Simulation summary

Within r2SCAN, the tungsten rhenium silicide W4ReSi10 (Immm, orthorhombic) is found to have a B0 of 236 GPa.

Within r²SCAN+U+rVV10, NbVO5 (P4/n) is found to have a B0 of 51 GPa.

Within r2SCAN, Ta5Zn intermetallic (P4/mmm, tetragonal) is found to have a B0 of 191 GPa.

the mercury tin selenide HgSn3Se7 (R-3, rhombohedral) was studied in r²SCAN+rVV10, where its B0 equals 37 GPa.

Within r2SCAN, As2CoFeTaTi (Pmn2_1, orthorhombic) is found to have a B0 of 193 GPa.

the strontium scandium sulfide SrScS2 (R-3m, rhombohedral) was studied in r2SCAN, where its B0 equals 76 GPa.

Within r²SCAN+rVV10, BaFLiTe (P4/nmm, tetragonal) is found to have a B0 of 40 GPa.

Within r2SCAN, Cs2LuS8Si2Y (P2_1, monoclinic) is found to have a B0 of 26 GPa.

ZrPd3 (I4/mmm) was studied in r2SCAN, where its B0 equals 182 GPa.

NiOsIr (Imm2) was studied in r2SCAN, where its B0 equals 349 GPa.

Within r2SCAN, B2Hf4InNPbTl (R3m, rhombohedral) is found to have a B0 of 109 GPa.

the cerium thorium oxide CeThO4 (Fd-3m, cubic) was studied in r2SCAN, where its B0 equals 194 GPa.

the lutetium hafnium tantalum nitride LuHf2Ta4N8 (Cmcm, orthorhombic) was studied in r2SCAN, where its B0 equals 278 GPa.

Within r2SCAN, the magnesium aluminum oxide Mg13Al2O16 (R-3m, rhombohedral) is found to have a B0 of 164 GPa.

Within r²SCAN+rVV10, AlGe2O8V (Cmmm, orthorhombic) is found to have a B0 of 246 GPa.

Within r2SCAN, I-copper tungsten sulfide is found to have a B0 of 23 GPa.